First-principles data

When GaVO3 (space group R-3, no. 148) is calculated with r2SCAN+rVV10, the density is 5.71 g/cm³, the energy above competing phases is 30 meV/atom and the cohesive energy is 5.70 eV/atom.
When TmCoIn5 (space group P4/mmm, no. 123) is calculated with PBE, the density is 8.51 g/cm³, the energy above competing phases is 1 meV/atom and the states at Fermi level is 0.39 per eV per atom.
We ran r2SCAN+rVV10 on Cs3P7 (space group R32, no. 155) and found that its density is 3.02 g/cm³, its energy above competing phases is 51 meV/atom and its cohesive energy is 3.21 eV/atom.
We ran r2SCAN on SrLaMgTaO6 (space group C2/m) and found that its density is 6.91 g/cm³, its energy above competing phases is 5 meV/atom and its cohesive energy is 6.64 eV/atom.
When ThMgAl (space group P-62m, no. 189) is calculated with r2SCAN, the density is 6.27 g/cm³, the cohesive energy is 3.96 eV/atom and the states at Fermi level is 0.85 per eV per atom.
We ran r2SCAN on La2CoSn4 (space group Amm2, no. 38) and found that its density is 7.25 g/cm³, its energy above competing phases is 6 meV/atom, its cohesive energy is 4.28 eV/atom and its states at Fermi level is 0.40 per eV per atom.
When Li2MnSiO4 (space group I-42m) is calculated with r2SCAN, the density is 3.23 g/cm³, the energy above competing phases is 16 meV/atom and the cohesive energy is 5.34 eV/atom.
When CaWO4 (space group P2/c, no. 13) is calculated with r2SCAN, the density is 6.26 g/cm³, the energy above competing phases is 32 meV/atom and the cohesive energy is 6.41 eV/atom. Experimentally, CaWO4 (scheelite, I41/a) has a density of 6 g/cm³ (specific gravity of mineral).
We ran r2SCAN on NaCrH4 (space group P21/c, no. 14) and found that its density is 2.28 g/cm³, its energy above competing phases is 42 meV/atom and its cohesive energy is 2.42 eV/atom.
We ran r2SCAN on LiLuIn (space group P63/mmc, no. 194) and found that its density is 7.31 g/cm³, its cohesive energy is 3.14 eV/atom and its states at Fermi level is 0.63 per eV per atom.
When BaRhSn (space group P63/mmc, no. 194) is calculated with r2SCAN, the density is 6.68 g/cm³, the cohesive energy is 4.12 eV/atom and the states at Fermi level is 0.74 per eV per atom.
We ran r2SCAN on RuPSe (space group P21/c, no. 14) and found that its density is 7.04 g/cm³ and its cohesive energy is 4.77 eV/atom. In experiments on RuPSe (P21/c), the density is 7.14 g/cm³ (arsenopyrite type, 298 K, X-ray density).
We ran PBE on NaMnO2 (space group P21/c, no. 14) and found that its density is 4.18 g/cm³, its energy above competing phases is 50 meV/atom and its cohesive energy is 4.48 eV/atom. Measurements on NaMnO2 (β, Pmmn) find a density of 4.2 g/cm³.
We ran r2SCAN+rVV10 on CsLa2I5 (space group I4/mcm, no. 140) and found that its density is 5.51 g/cm³ and its cohesive energy is 3.73 eV/atom.
We ran r2SCAN on KAu2Bi (space group Pmmn, no. 59) and found that its density is 8.95 g/cm³, its energy above competing phases is 46 meV/atom, its cohesive energy is 2.76 eV/atom and its states at Fermi level is 0.08 per eV per atom.
When rock-salt CaSe (space group Fm-3m) is calculated with r2SCAN+rVV10, the density is 3.83 g/cm³, the energy above competing phases is -394 meV/atom and the cohesive energy is 4.79 eV/atom. In the lab, it shows a density of 3.82 g/cm³ and a cohesive energy of 776 kJ/mol (heats of formation).
When spinel MgRh2O4 is calculated with r2SCAN+rVV10, the density is 6.31 g/cm³, the energy above competing phases is 12 meV/atom and the cohesive energy is 5.08 eV/atom.
We ran r2SCAN+rVV10 on Ca2O(OH)2 (space group P-3m1) and found that its density is 2.64 g/cm³, its energy above competing phases is 29 meV/atom and its cohesive energy is 4.90 eV/atom.
When Na2CoO3 (space group Cmcm, no. 63) is calculated with r2SCAN, the density is 2.98 g/cm³ and the cohesive energy is 3.96 eV/atom.
When Mn2FeO6 (space group P1) is calculated with r2SCAN+U, the density is 4.86 g/cm³ and the energy above competing phases is 79 meV/atom.
When HfVI6 (space group P-31m, no. 162) is calculated with r2SCAN+rVV10, the density is 5.52 g/cm³, the energy above competing phases is -10 meV/atom and the cohesive energy is 3.51 eV/atom.
We ran r2SCAN+rVV10 on Rb2PbCl6 (space group Fm-3m, no. 225) and found that its density is 3.77 g/cm³, its energy above competing phases is -46 meV/atom and its cohesive energy is 3.04 eV/atom.
We ran r2SCAN on MgMn3As2 (space group P-62m) and found that its density is 5.75 g/cm³, its energy above competing phases is 94 meV/atom, its cohesive energy is 3.23 eV/atom and its states at Fermi level is 0.32 per eV per atom.
We ran r2SCAN on YMn6Ge6 (space group P6/mmm, no. 191) and found that its density is 7.49 g/cm³, its energy above competing phases is 35 meV/atom, its cohesive energy is 3.88 eV/atom and its states at Fermi level is 0.26 per eV per atom.